| formula | system | theory | remark | result |
|---|---|---|---|---|
| surface reaction MoO₂Br₂_ads → MoO₂Br_ads + Br_ads on Mo(110) with 10.7 × 10¹⁴ cm⁻² of preadsorbed O | surface cell area 1.12 nm² | RPBE//rev-vdW-DF2 | the layer rearranges into a higher form than its reference, and a lower one may exist; it may split as it lands; the layer has a lower arrangement that the search missed; the barrier may be too high, as the path starts above the reactants' lowest state | activation barrier relative to the adsorbed reactant 0.67 eV |
| surface decomposition of RuCl(CO)₂* to Ru(CO)₂* + Cl* on the Al termination of RuAl(100) | - | optB88-vdW//rev-vdW-DF2 | the same calculation in rev-vdW-DF2 missed its lab check | activation barrier relative to the adsorbed reactant 0.19 eV |
| the reaction CH3CH2CH3* → CH3CH2CH2* + H* on Mo/Si-terminated tetragonal MoSi2(110) | - | RPBE//rev-vdW-DF2 | the reactant is unbound in this method, so this means little | activation barrier relative to the adsorbed reactant 1.23 eV |
| the reaction CHCHCCHCHCHC* → CCHCHCHC* + C2H2* on Rh(111) | - | RPBE//rev-vdW-DF2 | - | activation barrier relative to the adsorbed reactant 1.04 eV |
| AlH₃Cl(ads) → AlH₃(ads) + Cl(ads) on the Ru(0001) surface | - | rev-vdW-DF2 | this method missed its lab check; DFT didn't follow the whole path | activation barrier relative to the adsorbed reactant 0.78 eV |
| the reaction (Cp)* → cyclo[CCHCHCHCH]* + H* on Si-terminated C49-TiSi2(021) (axes a < c < b) | - | r²SCAN+rVV10//rev-vdW-DF2 | the same calculation in rev-vdW-DF2 missed its lab check | activation barrier relative to the adsorbed reactant 0.94 eV |
| the reaction SiI2CH3* → SiICH3* + I* on Si-terminated TaSi2(10-12) | - | RPBE//rev-vdW-DF2 | - | activation barrier relative to the adsorbed reactant 0.14 eV |
| reaction Mo((CH3)3CN)2(N(CH3)2)2* → Mo((CH3)3CN)2(N(CH3)2)* + N(CH3)2* on Mo/N-terminated β-Mo2N(001) | - | RPBE//rev-vdW-DF2 | the program warned about an electronic state | activation barrier relative to the adsorbed reactant 0.58 eV; transition-state level on the energy profile, with the gas-phase reactant as zero -0.28 eV |